formula  case  functional  remark  result
amorphous SiO2 with 4.1 OH/nm²  reaction O-[C3H9Si]* + SiH2I2 → O-SiH2I* + [C3H9Si]I at a full inhibitor layer of (dimethylamino)trimethylsilane (bound by SiMe3(NMe2) + H* → SiC3H9* + C2H7N; 2.8 per nm²), at a gas pressure of 10 Pa, in a 1.45 nm² simulation cell  transition-state theory on optB88-vdW//r2SCAN+rVV10  not checked against measurements; one patch of a glass that a learned potential made; the slab has a lower form; with estimated vibrations  log10 of the first-order rate constant for reaction of the adsorbed species, in s⁻¹, at 400 °C -4.3
Cu (110), bare  reaction [C6H5N]H* + Hf(NMe2)4 → [C6H5N]Hf(NMe2)3* + HNMe2 (Hf(NMe2)4 = tetrakis(dimethylamido)hafnium) at a full inhibitor layer of aniline (bound by aniline → C6H6N* + ½ H2; 3.7 per nm²), less one molecule per cell,, at a gas pressure of 10 Pa, in a 1.08 nm² simulation cell  transition-state theory on optB88-vdW//r2SCAN+rVV10  not checked against measurements; with estimated vibrations  log10 of the first-order rate constant for reaction of the adsorbed species, in s⁻¹, at 250 °C 4.3
amorphous HfO2 with 6.7 OH/nm²  reaction O-H* + Hf(NMe2)4 → O-Hf(NMe2)3* + HNMe2 (Hf(NMe2)4 = tetrakis(dimethylamido)hafnium) at a full inhibitor layer of (dimethylamino)dimethyl(3,3,3-trifluoropropyl)silane (bound by SiMe2(C2H4CF3)(NMe2) + H* → SiC5H10F3* + C2H7N; 1.7 per nm²), less one molecule per cell,, at a gas pressure of 10 Pa, in a 1.19 nm² simulation cell  transition-state theory on HSE06-D3(BJ)//r2SCAN+rVV10  not checked against measurements; from a constrained structure, not a true saddle; one patch of a glass that a learned potential made; the true top may be higher; with estimated vibrations  log10 of the first-order rate constant for reaction of the adsorbed species, in s⁻¹, at 250 °C 9.4; lg of the reactive collision probability at the surface at 250 °C -0.1
amorphous Si3N4 with 4.3 × 10¹⁴ F/cm² and 4.3 × 10¹⁴ NH/cm²  reaction N-H* + Mo(PhEt)2 → N-Mo(PhEt)(PhEt·H)* (Mo(PhEt)2 = bis(ethylbenzene)molybdenum), at a gas pressure of 10 Pa, in a 1.16 nm² simulation cell  transition-state theory on HSE06-D3(BJ)//r2SCAN+rVV10  r2SCAN+rVV10 missed its lab check on sticking probabilities; a lower path may exist; crowded by its periodic images; its edge-sharing tetrahedra may be unusually reactive; one patch of a glass that a learned potential made; the slab has a lower form; with estimated vibrations  log10 of the first-order rate constant for reaction of the adsorbed species, in s⁻¹, at 250 °C -10.0
W (110), bare  reaction [C4H9S]* + Hf(NMe2)4 → NMe2* + [C4H9S]Hf(NMe2)3 (Hf(NMe2)4 = tetrakis(dimethylamido)hafnium) at a full inhibitor layer of butanethiol (bound by BuSH → C4H9S* + ½ H2; 6.1 per nm²), at a gas pressure of 10 Pa, in a 1.48 nm² simulation cell  transition-state theory on optB88-vdW//r2SCAN+rVV10  not checked against measurements; an inhibitor lifts off the surface, over an unknown barrier; from a constrained structure, not a true saddle; with estimated vibrations  log10 of the first-order rate constant for reaction of the adsorbed species, in s⁻¹, at 250 °C -68.1
Pt (111), bare  reaction Ru(tmm)(CO)3 → Ru(tmm)(CO)2* + CO* (Ru(tmm)(CO)3 = tricarbonyl(trimethylenemethane)ruthenium) at a full inhibitor layer of acetic acid (bound by AcOH → C2H3O2* + ½ H2; 7.2 per nm²), at a gas pressure of 10 Pa, in a 1.67 nm² simulation cell  transition-state theory on optB88-vdW//r2SCAN+rVV10  not checked against measurements; from a constrained structure, not a true saddle; the inhibitors move aside, over an unknown barrier; with estimated vibrations  log10 of the first-order rate constant for reaction of the adsorbed species, in s⁻¹, at 250 °C -23.1
Si(100)-2×1 fully covered by H–Si–Si–NH2 dimers with the same orientation along the row  reaction Ru(tmm)(CO)3 → Ru(tmm)(CO)2* + CO (Ru(tmm)(CO)3 = tricarbonyl(trimethylenemethane)ruthenium) at a full inhibitor layer of butanethiol (bound by BuSH + NH2* → C4H9S* + NH3; 3.4 per nm²), less one molecule per cell,, at a gas pressure of 10 Pa, in a 1.18 nm² simulation cell  transition-state theory on HSE06-D3(BJ)//r2SCAN+rVV10  not checked against measurements; an unconfirmed saddle; with estimated vibrations  log10 of the first-order rate constant for reaction of the adsorbed species, in s⁻¹, at 250 °C -4.6
(0001) surface of wurtzite CoO bearing 5.7 bridging OH groups per square nanometre, representing cobalt native oxide  reaction O-[C6H11]* + MoO2Cl2 → O-MoOCl2(O[C6H11])* at a full inhibitor layer of 3-hexyne (bound by hexyne + H* → C6H11*; 2.8 per nm²), at a gas pressure of 10 Pa, in a 1.40 nm² simulation cell  transition-state theory on rev-vdW-DF2//r2SCAN+rVV10  not checked against measurements; an unconfirmed saddle; its electronic state is in doubt; this method nearly closes the oxide's gap; with estimated vibrations  log10 of the first-order rate constant for reaction of the adsorbed species, in s⁻¹, at 400 °C 3.1
amorphous Al2O3 with 7.2 OH/nm²  reaction O-H* + Si3H8 → O-SiH(SiH3)2* + H2, at a gas pressure of 10 Pa, in a 1.11 nm² simulation cell  transition-state theory on optB88-vdW//r2SCAN+rVV10  r2SCAN+rVV10 missed its lab check on sticking probabilities; a higher saddle may lie on the way; an unconfirmed saddle; an upper limit; from a constrained structure, not a true saddle; includes a surface proton's move; one patch of a glass that a learned potential made; other bonds change too; the slab has a lower form  log10 of the first-order rate constant for reaction of the adsorbed species, in s⁻¹, at 250 °C 0.8
bare Ru(0001)  reaction [C12H28NSi]* + HfCl4 → Cl* + [C12H28NSi]HfCl3* at a full inhibitor layer of (dimethylamino)dimethyl(octyl)silane (bound by SiMe2(nOct)(NMe2) → SiC12H28N* + ½ H2; 1.9 per nm²), less one molecule per cell,, 1.57 nm² cell, gas at 10 Pa  transition-state theory on optB88-vdW//r2SCAN+rVV10  not checked against measurements; from a constrained structure, not a true saddle; the reference layer relaxed to a lower form; with estimated vibrations  log10 of the first-order rate constant for reaction of the adsorbed species, in s⁻¹, at 250 °C 2.0
clean (100) surface of TiN  reaction LaCp3 → C15H14La* + H* (by C-H scission, on the surface's metal atoms; LaCp3 = tris(cyclopentadienyl)lanthanum) at a full inhibitor layer of butanethiol (bound by BuSH → C4H9S* + ½ H2; 5.6 per nm²), less one molecule per cell,, at a gas pressure of 10 Pa, in a 1.78 nm² simulation cell  transition-state theory on optB88-vdW//r2SCAN+rVV10  not checked against measurements; from a constrained structure, not a true saddle; the inhibitors move aside, over an unknown barrier; the reference layer relaxed to a lower form; with estimated vibrations  log10 of the first-order rate constant for reaction of the adsorbed species, in s⁻¹, at 250 °C -20.6
(2×1)-reconstructed Si0.5Ge0.5(100) with each dimer atom capped by one H  reaction Si-H* + Hf(NEtMe)4 → Si-Hf(NEtMe)3* + HNEtMe (Hf(NEtMe)4 = tetrakis(ethylmethylamido)hafnium), at a gas pressure of 10 Pa, in a 1.22 nm² simulation cell  transition-state theory on optB88-vdW//r2SCAN+rVV10  r2SCAN+rVV10 missed its lab check on sticking probabilities; crowded by its periodic images; one random arrangement of the alloy; with estimated vibrations  log10 of the first-order rate constant for reaction of the adsorbed species, in s⁻¹, at 250 °C 6.4